First-principles data

formula; symmetry; case; functional; result
Ru₃Rh₂NiAl₆; #71; -; PBE; largest Rh–ligand distance in the first coordination shell 2.587 angstrom
PtRh₂Ni₃Al₆; #25; +4.5% biaxial strain in the (100) plane; PBEsol; "largest Rh–ligand distance in the first coordination shell 3.144 angstrom; perpendicular strain ε_⊥ along the (100) normal -3.850 %"
LiRh3; Imm2; -0.8% biaxial strain in the (100) plane; PBE; "largest Rh–ligand distance in the first coordination shell 2.720 angstrom; perpendicular strain ε_⊥ along the (100) normal 0.502 %"
Rh₂NiCu₂Al₅; #12; +1.6% uniaxial strain along [010]; PBEsol; "largest Rh–ligand distance in the first coordination shell 3.007 angstrom; mean strain normal to the load axis -0.389 %"
RhIr₃O₈; #65; -; PBEsol; largest Rh–ligand distance in the first coordination shell 1.989 angstrom
RhPd₂; #12; -0.75% uniaxial strain along [100]; PBE; "largest Rh–ligand distance in the first coordination shell 2.804 angstrom; mean strain normal to the load axis 0.253 %"
Ru₁₁Rh; #38; +1.2% biaxial strain in the (010) plane; r²SCAN; "largest Rh–ligand distance in the first coordination shell 2.753 angstrom; perpendicular strain ε_⊥ along the (010) normal -0.716 %"
Fe₂RhCo; #63; +1.5% biaxial strain in the (001) plane; PBE; "largest Rh–ligand distance in the first coordination shell 2.976 angstrom; perpendicular strain ε_⊥ along the (001) normal -1.215 %"